Computed values

Within r²SCAN+rVV10, one N atom on free-standing pristine monolayer 1H-MoS2 (remark: not checked against measurements) is found to have a further energy gain over its best ordinary site (at a site where it displaces an atom of the sheet, at coarser settings) of 1.50 eV.